DFT results

Compound  Symmetry  Functional  Result
Y<sub>2</sub>Zn<sub>15</sub>Al<sub>2</sub>  R-3m  DFT-r2SCAN  real part of the dielectric constant at a wavelength of 633 nm 0.35; imaginary part of the dielectric constant at a wavelength of 633 nm 41
uzonite (tetraarsenic pentasulfide)  -  r2SCAN+rVV10  conduction-band effective mass 0.66 mₑ